Calculated properties

Compound & Symmetry & System & Theory & Remark & Result \\
\hline
Rh2In2Sn & P4/mbm & (100) surface, 3.5 Å film & HISS+SOC & doubtful: it includes the strain energy of another functional's geometry & surface energy γ 1.4 J/m2 \\
TiNiCu$_4$Al$_2$ & Pmmm & $\mathrm{Ni_{Ti}}^{×}$ center, 32 atoms per supercell, pure elements as reference & SevenNet-0 (machine-learned potential) & doubtful: it relaxed to a cell whose proportions differ from the given one's by over 8% & energy of formation 0.2 eV \\